First-principles data

## lead tin fluoride (space group C222_1), Sb on the Sn site, 1 in 4
MACE-MPA-0 (machine-learned potential) results
ΔE_sub: 0.98 eV

## HfZrSe4 (hafnium zirconium selenide) (space group P-3m1), I on the Se site (site 4 of 4), 1 in 24
PBE results
remark: doubtful: it includes the strain energy of another functional's geometry
ΔE_sub: 0.35 eV

## Hf3VN4 (hafnium vanadium nitride) (space group Cmmm), B on the N site (next to 5 Hf and 1 V), 1 in 16
PET-OMat-S (machine-learned potential) results
ΔE_sub: 2.22 eV

## Hf2Ti5N7 (space group P-1), Bi substituting for Ti (site 3 of 3), 1 in 10
PBEsol results
ΔE_sub: 8.25 eV

## B2 ScAg (space group Pm-3m), Ta substituting for Sc, 1 in 16
PBE results
ΔE_sub: 2.28 eV

## GeSi7 (space group R3m), Al on the Ge site, 1 in 4
PBE results
remark: doubtful: it includes the strain energy of another functional's geometry
ΔE_sub: 0.75 eV

## BaTi2As2O (space group P4/mmm), N on the O site, 1 in 4
BLYP results
remark: doubtful: it includes the strain energy of another functional's geometry
ΔE_sub: 2.09 eV

## B20 cobalt monosilicide, Ge on the Si site, 1 in 16
PET-MAD-S 1.6 (machine-learned potential) results
ΔE_sub: 1.07 eV